Simulation summary

Formula & Case & Theory & Remark & Apparent activation energy relative to the gas-phase reactant [eV] \\
\hline
the reaction CH3CH(CH3)OH* → CH3CH(CH3)O* + H* on Mo(110) precovered with 8.0 Cl per nm² & 1.12 nm² cell & rev-vdW-DF2 & this method missed its lab check on clean surfaces' barriers; any barrier to entering the layer is left out & 0.21 \\
conversion of adsorbed CH$_3$OH to adsorbed CH$_2$OH plus adsorbed hydrogen on Ru(0001) covered beforehand by 1.3 DMPD per nm² & 1.59 nm² cell, dmpd: 2,4-dimethylpentadienyl & optB88-vdW//rev-vdW-DF2 & the same calculation in rev-vdW-DF2 missed its lab check on clean surfaces' barriers; any barrier to entering the layer is left out & 0.14 \\